Computed values

1. Cu11Au7Si2 (space group C2), (111) surface: r2SCAN surface energy γ 1.23 J m⁻²
2. Mo₁₁TcGe₁₂Si₁₂ (space group #38): r2SCAN total magnetic moment per atom 0.00 μB/atom